Calculated properties

CH3C(CH2)CHC(CH2)CH2(a) → CH3C(CH)CHC(CH2)CH2(a) + H(a) on the Ru(10-15) facet by rev-vdW-DF2 => C-H bond length in the transition state (breaking bond) 1.72 angstrom, imaginary frequency of the transition state (magnitude, rigid slab) 871 cm^-1, Q_ads^TS (Bader, net) -0.64 e, E_ZPE(TS) − E_ZPE(IS) -0.16 eV
the reaction CH3C(O)CHC(CH2)O* → CH2C(O)CHC(CH2)O* + H* on Rh(111) by rev-vdW-DF2 => C-H bond length in the transition state (breaking bond) 1.44 angstrom, imaginary frequency of the transition state (magnitude, rigid slab) 763 cm^-1, Q_ads^TS (Bader, net) -0.72 e, E_ZPE(TS) − E_ZPE(IS) -0.15 eV